HSE06+BSE run on MgAl2SiO6 in R3 finished: RI at 589 nm (incl. excitons) = 1.808
G0W0+BSE run on AlN in F-43m, at 6 GPa finished: RI at 589 nm (incl. excitons) = 2.177; vs measured: AlN (P63mc) at ambient pressure: refractive index = 2.15 (at 413.3 nm)
HSE06+BSE run on CaSnO3 in R-3, +0.75% shear strain between [0001] and [1-100] finished: RI at 589 nm (incl. excitons) = 2.011
HSE06+BSE run on cubic CaSiO3 perovskite in Pm-3m, -0.75% biaxial strain in the (001) plane finished: RI at 589 nm (incl. excitons) = 1.944; vs measured: unstrained CaSiO3 (wollastonite, P-1): refractive index = 1.632 (at 589 nm, single listed value)
HSE06+BSE run on SrZrO3 (SZO) in Cmcm, no. 63, pressurized to 7.5 GPa finished: RI at 589 nm (incl. excitons) = 2.163
HSE06+BSE run on As2O3 in R3m finished: RI at 589 nm (incl. excitons) = 2.022; vs measured: As2O3 (claudetite): refractive index = 1.92 (biaxial crystal)
HSE06+BSE run on magnesium metasilicate ilmenite, ε = -4.5% along [1-100], all other strain components zero finished: RI at 589 nm (incl. excitons) = 1.776; vs measured: unstrained MgSiO3 (clinoenstatite): refractive index = 1.66 (at 589 nm, single listed index)
G0W0+BSE run on Sc2Zn2O5 in P-3m1 finished: RI at 589 nm (incl. excitons) = 2.210
HSE06+BSE run on ilmenite-type magnesium metagermanate in R-3, no. 148, uniaxial [1-100] strain of -1.5% finished: RI at 589 nm (incl. excitons) = 1.894; vs measured: unstrained MgGeO3 (phase not stated): refractive index = 1.741 (at 589 nm, least principal value)
G0W0+BSE run on 2H-cuprous aluminate finished: RI at 589 nm (incl. excitons) = 2.648
HSE06+BSE run on SrCaMg4Al4N8 in P1, no. 1 finished: RI at 589 nm (incl. excitons) = 2.347
G0W0+BSE run on GeSe2 (germanium diselenide) in I-42d, no. 122, (001)-plane biaxial strain: +0.8% finished: RI at 589 nm (incl. excitons) = 2.681; vs measured: unstrained GeSe2 (phase not stated): refractive index = 3.32 (at 589 nm, greatest principal value)